Q: What does r2SCAN on HSE06 geometries give for Ga on In's site next to N on O's site in bixbyite In2O3 (space group Ia-3) (charge 0, spin 1/2, on the In site with 6 O at a mean 2.19 Å, about C1 symmetry, nucleus: In with 5 O at 2.15 to 2.23 Å and 1 N at 2.18 Å, 2.18 Å from the atom with the most spin) (remark: the isotropic part lacks core polarization)?
A: The ¹¹⁵In isotropic hyperfine constant is -188 MHz and the anisotropic ¹¹⁵In hyperfine interaction constant b (A∥ = a + 2b) is -2.56 MHz.